First-principles data

1. SrZn2O3 [Immm]: HSE06 hybrid DFT calculated smallest direct gap 3.62 eV, calculated band gap with SOC 2.98 eV, crystallographic density Dx 5.96 g/cm^3, formation energy ΔEcp relative to the most competing phases 45 meV/atom